Calculated properties

We ran r2SCAN+rVV10 on ThIn₂PbBr₈ (P2/m) and found that its computed band gap is 2.42 eV.
We ran DFT-r2SCAN on Ba₂SiN₂ (Cmce) and found that its absorption of a small sphere in water (400 to 700 nm) is 9.9 μm²/μm³ and its absorption of a small sphere in water (700 to 1350 nm) is 11 μm²/μm³.
When Al₂CuZr₂ (C2/m) is calculated with DFT-r2SCAN, the elastic constant (C44) is 99.4 GPa, the elastic constant (C55) is 56.2 GPa, the elastic constant (C66) is 73.3 GPa, the elastic constant (C15) is 1.9 GPa, the elastic constant (C25) is -4.7 GPa and the elastic constant (C35) is -1.3 GPa.
We ran r2SCAN+rVV10 on ScZnKTe₃ (Cmcm) and found that its electrons per atom (filled shells, K 3p) is 6.0, its band centre from the valence band top (filled shells, K 3p) is -14.27 eV, its electrons per atom (filled shells, Zn 3d) is 10, its band centre from the valence band top (filled shells, Zn 3d) is -7.21 eV, its electrons per atom (filled shells, Sc 3d) is 1.7 and its band centre from the valence band top (filled shells, Sc 3d) is -2.31 eV.
We ran DFT-HSE06 on C₂₃H₃₄O₃ (P1) and found that its computed band gap is 4.71 eV.
We ran DFT-r2SCAN on Fe3AlGe (R-3m) and found that its resistivity times mean free path along worst axis is 59.2 ×10⁻¹⁶ Ω m².
When C₈H₁₀Cu₂F₄N₄O₂ (P2₁/c) is calculated with r2SCAN+rVV10, the electron mass (along [101]) is 12 m_e, the electron mass (along b) is 13 m_e and the electron mass (at 15° from [10−1]) is 14 m_e.
We ran r2SCAN+rVV10 on C₁₀H₁₂Br₇Mo₃S₈ (P-1) and found that its nearest neighbours (C–H) is 1.09 Å, its nearest neighbours (C–C) is 1.37 Å, its nearest neighbours (C–S) is 1.72 Å and its nearest neighbours (Mo–Br) is 2.60 Å.
We ran r2SCAN+rVV10 on PtBa₅As₂O (Cmc2₁) and found that its distance to the next valence band is 0.02 eV.
When Fe₂KCsI₈ (C2/m) is calculated with r2SCAN+U+rVV10, the energy above hull is 72 meV/atom, the density is 3.97 g/cm³ and the formation energy with spin-orbit coupling is -0.734 eV/atom.
When AgK₄Cl₆ (P4/mnc) is calculated with r2SCAN+rVV10, the hole mass (in the ab plane) is 27 m_e and the hole mass (along c) is 0.86 m_e.
When monoclinic Ce₂Si₂O₇ is calculated with DFT-HSE06, the computed least direct gap is 4.38 eV.
When ZrNa₂Se₃ (C2/m) is calculated with DFT-r2SCAN, the bulk over shear modulus is 1.51, the longitudinal sound speed is 4.13 km/s, the transverse sound speed is 2.45 km/s, the mean sound speed is 2.71 km/s, the Debye temperature is 280 K and the minimum lattice thermal conductivity is 0.60 W/(m K).
We ran DFT-r2SCAN on CaAl2O4 (P63) and found that its distance to the next valence band is 0.03 eV.
When CdPdLa (P-62m) is calculated with DFT-r2SCAN, the permittivity at 633 nm (ε1) is -7.7 and the permittivity at 633 nm (ε2) is 15.
When AlNS₂Cl₄ (Pnma) is calculated with r2SCAN+rVV10, the mean electron mass is 8.00 electron masses.